First-principles data

crystal & space group & case & method & result \\
\hline
TiO2(B) & C2/m & Ni on Ti's site, site 4i at 0.1 0 0.21, in the growth that favours it most & r2SCAN with HSE06 band edges & E_f(q = +3, E_F = E_VBM) -1.07 eV \\
triclinic Ba₃(VO)₂(PO₄)₄ & P-1 & interstitial O, in equilibrium with the competing phases the host would decompose into & r2SCAN with HSE06 band edges & E_f(q = +2, E_F = E_VBM) 0.89 eV \\